| crystal | symmetry | system | method | result |
|---|---|---|---|---|
| tetragonal VMo2O6 | P4_2/mnm | (001) surface, terminated by half a layer of VO2 over Mo | DFT-r2SCAN | outward displacement of the outermost V atoms relative to the slab centre -0.30 Å; outward displacement of the outermost O atoms relative to the slab centre 0.04 Å |
| rock salt barium selenide | Fm-3m | (100) surface, terminated by BaSe over BaSe | r2SCAN+rVV10 | outward displacement of the outermost Ba atoms relative to the slab centre -0.06 Å; outward displacement of the outermost Se atoms relative to the slab centre -0.03 Å |
| orthorhombic AuGa | Pnma | (011) surface, terminated by Ga over Au | DFT-r2SCAN | outward displacement of the outermost Ga atoms relative to the slab centre -0.16 Å |
| monoclinic Ca3Ag4In2 | C2/m | (010) surface, terminated by Ca3Ag4In2 over Ca3Ag4In2 | DFT-r2SCAN | outward displacement of the outermost Ag atoms relative to the slab centre -0.07 Å; outward displacement of the outermost In atoms relative to the slab centre 0.09 Å |
| orthorhombic EuNiSi2 | Cmcm | (001) surface, terminated by EuNiSi2 over EuNiSi2 | DFT-r2SCAN | outward displacement of the outermost Si atoms relative to the slab centre -0.02 Å; outward displacement of the outermost Eu atoms relative to the slab centre 0.18 Å; outward displacement of the outermost Ni atoms relative to the slab centre -0.02 Å |
| ilmenite-type zinc metagermanate | R-3 | (10-14) surface, terminated by O over 2 O | DFT-r2SCAN | outward displacement of the outermost O atoms relative to the slab centre -0.04 Å |
| orthorhombic Ba2Fe2N3 | Cmce | (110) surface, terminated by half a layer of N over Ba | DFT-r2SCAN | outward displacement of the outermost N atoms relative to the slab centre -0.70 Å |
| tetragonal CoPd2Pt2 | I4/mmm | (101) surface, terminated by half a layer of Co over Pd | DFT-r2SCAN | outward displacement of the outermost Co atoms relative to the slab centre -0.28 Å |
| tetragonal NaMgAs | P4/nmm | (100) surface, terminated by half a layer of NaMgAs over NaMgAs | DFT-r2SCAN | outward displacement of the outermost Na atoms relative to the slab centre -0.21 Å; outward displacement of the outermost Mg atoms relative to the slab centre -0.12 Å; outward displacement of the outermost As atoms relative to the slab centre -0.11 Å |
| orthorhombic ScCoP | Pnma | (100) surface, terminated by Sc over Co | DFT-r2SCAN | outward displacement of the outermost Sc atoms relative to the slab centre -0.19 Å |
| cubic Dy4MgRh | F-43m | (110) surface, terminated by Mg over Rh, 5 Dy and Dy6Mg2Rh2 | DFT-r2SCAN | outward displacement of the outermost Mg atoms relative to the slab centre -0.08 Å |
| thenardite-type cadmium orthosilicate | - | (010) surface, terminated by 2 O over Cd | DFT-r2SCAN | outward displacement of the outermost O atoms relative to the slab centre -0.03 Å |